With r2SCAN with spin–orbit coupling, we obtain for triclinic C11H11NO3 (P-1) a VB spin splitting of 0.00 meV, a coefficient α of the SOC-induced valence-band spin splitting of 0.00 eV Å, a magnitude of the conduction-band spin splitting of 0.00 meV and a spin-splitting coefficient αCB of 0.00 eV Å. Calculations on TiPdGe (Pnma) with r²SCAN yield an ε″ (interband, 3 eV) of 12 and an ε″ (interband, 5 eV) of 8.8.